With r2SCAN, we obtain for Y2Ti3O9 (space group Pnma) (remark: has imaginary modes) a largest imaginary phonon frequency of -109 cm⁻¹, a maximum phonon frequency of 862 cm⁻¹ and a highest zone-centre LO frequency of 862 cm⁻¹.

Calculations on cubic Ag$_3$AsS$_4$ (space group P$\bar{4}$3n, cubic) with r2SCAN (remark: has imaginary modes) yield a largest imaginary phonon frequency of -15 cm⁻¹, a maximum phonon frequency of 401 cm⁻¹ and a highest zone-centre LO frequency of 401 cm⁻¹.

With r2SCAN, we obtain for monoclinic MgCuBiS$_3$ (space group P2$_1$/m, monoclinic) (remark: has imaginary modes) a largest imaginary phonon frequency of -26 cm⁻¹, a maximum phonon frequency of 351 cm⁻¹ and a highest zone-centre LO frequency of 351 cm⁻¹.

With r2SCAN+rVV10, we obtain for tetragonal FeMnTe$_2$ (space group P$\bar{4}$m2, tetragonal) (remark: has imaginary modes) a largest imaginary phonon frequency of -22 cm⁻¹, a maximum phonon frequency of 248 cm⁻¹ and a highest zone-centre LO frequency of 248 cm⁻¹.

With r2SCAN, we obtain for VRh (space group P4/mmm) (remark: has imaginary modes) a largest imaginary phonon frequency of -101 cm⁻¹ and a maximum phonon frequency of 294 cm⁻¹.

With r2SCAN, we obtain for orthorhombic LaNaP$_2$O$_7$ (space group Pnma, orthorhombic) (remark: has imaginary modes) a largest imaginary phonon frequency of -49 cm⁻¹, a maximum phonon frequency of 1232 cm⁻¹ and a highest zone-centre LO frequency of 1232 cm⁻¹.

With r2SCAN+U, we obtain for triclinic CoSr$_2$TeO$_6$ (space group P$\bar{1}$, triclinic) (remark: has imaginary modes) a largest imaginary phonon frequency of -24 cm⁻¹ and a maximum phonon frequency of 751 cm⁻¹.

Calculations on rhombohedral InZn$_4$As$_3$ (space group R$\bar{3}$m, rhombohedral) with r2SCAN (remark: has imaginary modes) yield a largest imaginary phonon frequency of -43 cm⁻¹ and a maximum phonon frequency of 230 cm⁻¹.